[WC] Ni5Sc (P6/mmm), aluminum atom occupying a nickel lattice site (6-fold site), 10% Al (remark: doubtful): total magnetization of the cell = 0.000 μB
[DFT (PBEsol)] MnAl (Pm-3m), Zn substituting for Al, 1 in 16 (remark: doubtful): total magnetization of the cell = 30.24 μB